Calculated properties

| crystal | space group | theory | magnetization M [μB/atom] |
|---|---|---|---|
| barium zinc fluoride (Ba2ZnF6) | I4/mmm | r²SCAN | 0.00 |